Simulation summary

Calculations on SO(OH)2 → SO(OH) + OH (gas phase) (parent molecule: sulfurous acid) with CCSD(T)//ωB97X-D3(BJ) (remark: not checked against measurements) yield a bond dissociation energy (BDE) at 0 K of 3.14 eV.
With PBE0-D3(BJ)//ωB97X-D3(BJ), we obtain for the gas-phase dissociation Cu(NH2)(acac) → Cu(NH2) + acac (acac: acetylacetonato) (remark: not checked against measurements) a bond dissociation energy (BDE) at 0 K of 3.32 eV.
With r2SCAN-D4//ωB97X-D3(BJ), we obtain for the gas-phase dissociation RhCp(CO)(NCMe) → Rh(CO)(NCMe) + Cp (NCMe: acetonitrile) (remark: not checked against measurements) a bond dissociation energy (BDE) at 0 K of 3.08 eV.
Calculations on the gas-phase dissociation HfCpMe3 → HfCpMe2 + CH3 with ωB97M-V//ωB97X-D3(BJ) (remark: not checked against measurements) yield a bond dissociation energy (BDE) at 0 K of 3.42 eV.
Calculations on the gas-phase dissociation GeH3(vinyl) → GeH2(vinyl) + H with B2GP-PLYP-D3(BJ)//ωB97X-D3(BJ) (remark: not checked against measurements) yield a bond dissociation energy (BDE) at 0 K of 3.46 eV.
With r2SCAN-D4//ωB97X-D3(BJ), we obtain for the gas-phase dissociation BF3(NHMe2) → BF2(NHMe2) + F (remark: not checked against measurements) a bond dissociation energy (BDE) at 0 K of 7.18 eV.
Calculations on CF3CF2CH3 → C2F5 + CH3 (gas phase) (parent molecule: 1,1,1,2,2-pentafluoropropane) with ωB97M-V//ωB97X-D3(BJ) (remark: not checked against measurements) yield a bond dissociation energy (BDE) at 0 K of 4.28 eV.
Calculations on the gas-phase dissociation Ru(PhEt) → Ru + PhEt (PhEt: ethylbenzene) with B2GP-PLYP-D3(BJ)//ωB97X-D3(BJ) (remark: not checked against measurements; an atom's spin-orbit lowering may be too small) yield a bond dissociation energy (BDE) at 0 K of 2.14 eV.
With PBE0-D3(BJ)//ωB97X-D3(BJ), we obtain for gas-phase NbF2Cl2 fragmenting into NbF2Cl and atomic chlorine (remark: not checked against measurements) a bond dissociation energy (BDE) at 0 K of 4.09 eV.
With r2SCAN-D4//ωB97X-D3(BJ), we obtain for the gas-phase dissociation MeOH → CH2OH + H (parent molecule: methanol) (remark: not checked against measurements) a bond dissociation energy (BDE) at 0 K of 3.85 eV.
Calculations on the gas-phase dissociation AsMe3 → AsMe2 + CH3 with r2SCAN-D4//ωB97X-D3(BJ) (remark: not checked against measurements) yield a bond dissociation energy (BDE) at 0 K of 2.51 eV.
Calculations on TiCl3(OCH2CF3) → TiCl3 + OCH2CF3 (gas phase) with PBE0-D3(BJ)//ωB97X-D3(BJ) (remark: not checked against measurements) yield a bond dissociation energy (BDE) at 0 K of 3.84 eV.